{"compound": "(001)-oriented orthorhombic TiTaMo2 surface", "space_group": "Cmcm", "system": "d_slab = 4.5 Å", "method": "DFT (PBEsol)", "workfunction [eV]": 4.61}
{"compound": "(010)-oriented orthorhombic Ru2CuAl3 surface", "space_group": "Cmmm", "system": "d_slab = 12.5 Å", "method": "HSE06 hybrid DFT", "workfunction [eV]": 4.79}
{"compound": "(11-20)-oriented trigonal AgMnSe2 surface", "space_group": "P-3m1", "system": "d_slab = 3.8 Å", "method": "r2SCAN meta-GGA", "workfunction [eV]": 5.55}
{"compound": "(110)-oriented tetragonal BaCa2Mg surface", "space_group": "P4mm", "system": "d_slab = 11.6 Å", "method": "r2SCAN+SOC", "workfunction [eV]": 2.64}